In the lab, GaS (hexagonal, P63/mmc) shows a formation enthalpy of -209.2 kJ/mol, or -1.084 eV/atom (298 K). When gallium monosulfide (GaS) [P6_3/mmc, No. 194] (initial structure: wurtzite) is calculated with GGA-PBEsol, the energy of formation is -0.4 eV/atom.
We ran HSE on As2CsKSn2 [P3m1, No. 156] (remark: doubtful: it includes the strain energy of another functional's geometry) and found that its energy of formation is -0.4 eV/atom.
When MgSnS3 [R-3] is calculated with rev-vdW-DF2, the energy of formation is -0.9 eV/atom.
We ran LDA on O2PbSn [Pmmn, No. 59] (remark: doubtful: it includes the strain energy of another functional's geometry) and found that its energy of formation is -1.2 eV/atom.
We ran revTPSS on MgNi2Sb2Zr [R3m, No. 160] (remark: doubtful: it includes the strain energy of another functional's geometry) and found that its energy of formation is -0.6 eV/atom.
When Pb3Te7Zn4 [Cm, No. 8] is calculated with r²SCAN, the energy of formation is -0.4 eV/atom.
We ran HSE on AgIn3P2Se2 [P-4m2] (remark: doubtful: it includes the strain energy of another functional's geometry) and found that its energy of formation is -0.4 eV/atom.
When FeNiAu2 [P4mm] is calculated with GGA-PBEsol, the energy of formation is 0.1 eV/atom.
When Pb2S3SeSn2 [R-3m, No. 166] is calculated with GGA-PBEsol, the energy of formation is -0.5 eV/atom.
We ran TM on Al2Co3Ta [P4/mmm, No. 123] and found that its energy of formation is -0.5 eV/atom.
When InN4PZn2 [I-4, No. 82] is calculated with optB88-vdW, the energy of formation is -0.6 eV/atom.
We ran r²SCAN on Al3Co2Ni [P4/mmm, No. 123] and found that its energy of formation is -0.6 eV/atom.
Experiment gives Cr2N (P-31m) a formation enthalpy of -0.441 eV/atom (298 K). When Cr2N [I41/amd] is calculated with HSE (remark: doubtful: it includes the strain energy of another functional's geometry), the energy of formation is 0.5 eV/atom.
When NbPt3S3Se5 [P3m1, No. 156] is calculated with r2SCAN+D3(BJ), the energy of formation is -0.6 eV/atom.
When FeRu5Sn6 [C2/m] is calculated with r²SCAN, the energy of formation is -0.1 eV/atom.
We ran GGA-PBEsol on TaAsS [P4/nmm] and found that its energy of formation is -0.3 eV/atom.
We ran MS-PBEl on Au3Ta [Fm-3m, No. 225] (remark: doubtful: it includes the strain energy of another functional's geometry) and found that its energy of formation is 0.0 eV/atom.
When Lu2O5Se [Aem2, No. 39] is calculated with rVV10, the energy of formation is -2.7 eV/atom.
We ran PET-OMAD-S (machine-learned potential) on Sn2Si6C7Ge [R3m] and found that its energy of formation is 0.2 eV/atom.
When TaRu2Al5 [I4/mmm] is calculated with r²SCAN, the energy of formation is -0.5 eV/atom.
When As3CsMg2Zn2 [Pmmm, No. 47] is calculated with PET-MAD-S 1.6 (machine-learned potential), the energy of formation is -0.6 eV/atom.
When Sr2NI [R-3m] is calculated with GGA-PBEsol, the energy of formation is -1.3 eV/atom.
When Fe2Al3 [P-3m1] is calculated with GGA-PBEsol (remark: not the ground state), the energy of formation is -0.2 eV/atom.
We ran SevenNet-l3i5 (machine-learned potential) on Nb2O9Pb4 [P6_3/m, No. 176] and found that its energy of formation is -1.8 eV/atom.